Simulation summary

compound; space group; functional; G0W0-BSE energy of the first direct exciton [eV]; theoretical exciton binding energy E_b accounted for in the optical band gap [eV]
cubic perovskite cesium strontium chloride; -; G0W0 with the Bethe-Salpeter equation (from r²SCAN); 7.49; 0.91
orthorhombic RbNa2BO3; Pmmn, #59; G0W0 with the Bethe-Salpeter equation (from r²SCAN); 5.78; 0.98
rhombohedral Ba3(BO3)P; R3m, #160; G0W0 with the Bethe-Salpeter equation (from r²SCAN); 2.19; 0.64
orthorhombic CaInBr3; Cmcm, #63; G0W0 with the Bethe-Salpeter equation (from r²SCAN); 4.78; 0.44